First-principles data

PbTiO₃, 2D sheet by DFT-PBEsol (remark: doubtful: the cell may not be fully relaxed) => mean nearest-neighbour distance 1.985 Å
monoclinic YScGa₄N₆ (Cm, No. 8), (100) in-plane biaxial strain of +1.6%, no out-of-plane cell relaxation by DFT (r2SCAN) => mean nearest-neighbour distance 2.008 Å, shortest Sc–neighbor distance in the first coordination shell 2.138 Å, distance from Sc to its farthest first-shell neighbor 2.147 Å
ahrensite (Fe₂SiO₄), at the lattice parameters of Pd₂SiO₄ by DFT-PBEsol => mean nearest-neighbour distance 1.840 Å, average of the 6 shortest interatomic distances from the Fe site 2.202 Å
monoclinic NbAs₂ (C2/m, No. 12), strained +4.5% in shear between [010] and [100] by DFT (LDA) => mean nearest-neighbour distance 2.571 Å, shortest Nb–neighbor distance in the first coordination shell 2.626 Å, distance from Nb to its farthest first-shell neighbor 3.348 Å
orthorhombic ordered PtSi₀.₅Ge₀.₅ (Pmc2₁, No. 26), +1.5% strain along the [100] axis, no transverse cell relaxation by DFT-PBE => mean nearest-neighbour distance 2.458 Å, shortest Si–neighbor distance in the first coordination shell 2.413 Å, distance from Si to its farthest first-shell neighbor 3.022 Å
monoclinic ordered Sn₀.₂₅Ge₀.₂₅Si₀.₅O₂ (Pm, No. 6), (001) in-plane biaxial strain of +2%, no out-of-plane cell relaxation by DFT-PBEsol => mean nearest-neighbour distance 1.855 Å, shortest O–neighbor distance in the first coordination shell 1.800 Å, distance from O to its farthest first-shell neighbor 2.121 Å
Al3P2As (P3m1), +1.5% uniaxial strain along [0001], other dimensions held by DFT-PBEsol => mean nearest-neighbour distance 2.399 Å, shortest Al–neighbor distance in the first coordination shell 2.390 Å, distance from Al to its farthest first-shell neighbor 2.478 Å
trigonal Au₃Cu₃In₂Sn (P3m1, No. 156), at the lattice parameters of Au₃Ag₃In₂Sn by DFT-PBE => mean nearest-neighbour distance 2.765 Å, average of the 10 shortest interatomic distances from the Cu site 2.978 Å
ordered In₀.₅Ga₀.₅Se, 2D sheet, uniaxial strain εyy = +0.8%, y in-plane and ⊥ shortest lattice vector by DFT-PBE => mean nearest-neighbour distance 2.593 Å, thickness between the outermost atoms 5.114 Å, shortest In–neighbor distance in the first coordination shell 2.644 Å, distance from In to its farthest first-shell neighbor 2.647 Å, resulting in-plane strain in the transverse direction -0.198 %
Sb₂STe₂, 2D sheet, biaxially strained in plane by +2.25% by DFT-PBEsol => mean nearest-neighbour distance 2.905 Å, thickness between the outermost atoms 6.923 Å, shortest Sb–neighbor distance in the first coordination shell 2.706 Å, distance from Sb to its farthest first-shell neighbor 3.142 Å
rhombohedral Li₂TaVO₆ (R-3, No. 148), at the lattice parameters of Li₂TaPO₆ by DFT-PBE => mean nearest-neighbour distance 1.860 Å, average of the 6 shortest interatomic distances from the V site 1.845 Å
monoclinic Pd₃Zn₃SnGe (Pm, No. 6), (001) in-plane biaxial strain of +3.6%, no out-of-plane cell relaxation by DFT-PBEsol => mean nearest-neighbour distance 2.696 Å, shortest Ge–neighbor distance in the first coordination shell 2.699 Å, distance from Ge to its farthest first-shell neighbor 3.043 Å
SnPtTe₄, 2D sheet by DFT-PBEsol => mean nearest-neighbour distance 2.718 Å, thickness between the outermost atoms 3.300 Å, lattice parameter a 3.982 Å, cell length b 6.961 Å, average of the 3 shortest interatomic distances from the Te site 2.798 Å
monoclinic YInAl₂N₄ (Cm, No. 8), at the lattice parameters of YInGa₂N₄ by DFT-PBE => mean nearest-neighbour distance 2.089 Å, average of the 5 shortest interatomic distances from the Al site 2.141 Å
hexagonal GaAl₂N₃ (P6₃mc, No. 186), strained +3.6% in shear between [1-100] and [0001] by DFT-PBE => mean nearest-neighbour distance 1.915 Å, shortest N–neighbor distance in the first coordination shell 1.907 Å, distance from N to its farthest first-shell neighbor 1.989 Å
Ga4SeS3 (P3m1), +1.5% biaxial strain in the (0001) plane, other dimensions held by PBE+D3(BJ) => mean nearest-neighbour distance 2.403 Å, shortest S–neighbor distance in the first coordination shell 2.382 Å, distance from S to its farthest first-shell neighbor 2.385 Å